Computed values

When the band of the free N-H stretch of hydrogen-bonded NH2 bonded to Mo (one mode per cell) at the reacting site after the step O-MoOCl3* + NH3 → O-MoOCl2(NH2)* + HCl (earlier: MoOCl4 binds at O-H and loses Cl as HCl) on α-cristobalite SiO2(101) with 4.9 single silanols per nm² (1.6 nm² cell) is calculated with rev-vdW-DF2 (remark: the product may have lower forms), the mean length of the stretching bonds is 1.024 Å.

When the reactant complex of the gas-phase oxidative addition Ru(CH3)Cp(CO) + HBr → RuH(CH3)CpBr(CO) (singlet) is calculated with ωB97X-D3(BJ), the Br-H distance (bond that the reaction breaks) is 1.43 Å, the Br-H Mayer bond order (bond that the reaction breaks) is 0.93, the Ru-Br distance (bond that the reaction forms) is 2.51 Å, the Ru-Br Mayer bond order (bond that the reaction forms) is 0.51, the Ru-H distance (bond that the reaction forms) is 3.15 Å and the Ru-H Mayer bond order (bond that the reaction forms) is 0.02.